First-principles data

Mn3Cd2S5 (R3m); r²SCAN+rVV10; net magnetic moment μ: 0.0 μ_B/atom
Rh2HgO4 (Fd-3m); r2SCAN meta-GGA; density ρ: 8.97 g/cm^3; ΔE vs. competing phases: 35 meV atom⁻¹; cohesive energy per atom: 4.03 eV atom⁻¹
CuAcO3 (Pm-3m); r²SCAN linear response, Monte Carlo; AFM transition temperature T_N from linear-response J_ij: 546 K
FeCo3S4 (P-42m); r2SCAN meta-GGA; density ρ: 4.18 g/cm^3; ΔE vs. competing phases: 91 meV atom⁻¹; cohesive energy per atom: 4.26 eV atom⁻¹; total DOS at the Fermi energy: 0.18 per eV per atom